| Compound | Space group | Theory | Density of states within about 0.2 eV of the Fermi level [states/eV per atom] | Spin polarisation near the Fermi level [%] | Largest spin moment on one atom [μB] |
|---|---|---|---|---|---|
| Fe5Ge | P4/mmm | r2SCAN+rVV10 | 0.510 | -31.57 | 2.876 |
| Ag3CuRu2 | Amm2 | PBEsol | 1.172 | -16.34 | 0.308 |